compound & symmetry & case & method & remark & result & measured \\
\hline
CoPdMn & P-3m1 & - & GGA-PBEsol & not the ground state; doubtful & near-Fermi-level density of states (DOS, window half-width ≈ 0.2 eV) 1.319 states/eV per atom; maximum local spin moment 3.257 μB & - \\
PtNi3CuAl3 & P4mm & - & GGA-PBE & - & ΔHf -0.6 eV/atom & - \\
HfNi5 & F-43m & uniaxial strain ε = -3% along [110] & GGA-PBE & doubtful & magnetic moment 0.1 Bohr magnetons per atom & - \\
Si5C3 & P-43m & - & GGA-PBE & - & ΔHf 0.2 eV/atom & - \\
cubic SrTiO3 & - & ε_biax = +1.6% in the (001) plane, all other strains zero & DFT-LDA & - & lowest ω_opt(Γ) (< 0 if imaginary) -137.1 cm-1; mean high-frequency relative permittivity 6.445 & unstrained SrTiO3 (perovskite, Pm-3m): electronic permittivity 5.2 \\
VGe2As & - & sheet, +0.5% biaxial strain in its plane & GGA-PBE & doubtful & workfunction 4.4 eV & - \\
nevskite (BiSe) & P-3m1 & biaxially strained by +1.6% in the (0001) plane & PBE+D3(BJ) & - & lattice strain Δd/d0 of the (0001) planes -1.883 % & - \\
WCu5 & P6322 & at 9 GPa & LAK & - & theoretical E_gap 0.0 eV & - \\
InGaAlAs3 & Fdd2 & - & GGA-PBEsol & - & ΔHf -0.3 eV/atom & - \\
Zr2In3Al3 & P-4m2 & +3% uniaxial strain along [001] & PET-OMAD-S (machine-learned potential) & - & energy difference ΔE with respect to the unstrained lattice 3.496 meV/atom; uniaxial stress (+ tensile, − compressive) 2.221 GPa & - \\
Ca3PSb & Pmm2 & - & GGA-PBEsol & - & crystal density 2.692 g cm⁻³; average nearest-neighbour interatomic distance 2.901 angstrom; a 4.564 angstrom; lattice constant b 5.253 angstrom; c 7.022 angstrom; Sb-site bond length averaged over the 6 nearest neighbours 3.169 angstrom & - \\
BiRuO3 & Pm-3m & - & GGA-PBEsol & - & theoretical E_gap 0.0 eV & - \\
SiGeP2O & P2_1 & biaxially strained by +1.5% in the (010) plane & LAK & - & direction-averaged hole mass mh (harmonic mean) 0.913 m_0 & - \\
NbW3 & Cmmm & - & r²SCAN & - & near-Fermi-level density of states (DOS, window half-width ≈ 0.2 eV) 0.368 states/eV per atom; mean carrier speed at the Fermi energy 7.574 10⁵ m/s & - \\
ordered Ge0.875Si0.125 & Amm2 & - & GGA-PBE & - & ΔHf 0.0 eV/atom & - \\
cubic AlP & - & uniaxial [110] strain of +3.6%, laterally clamped & GW (G0W0 from PBE) & - & theoretical E_gap 2.2 eV & unstrained AlP (F-43m): band gap 2.42 eV (298 K) \\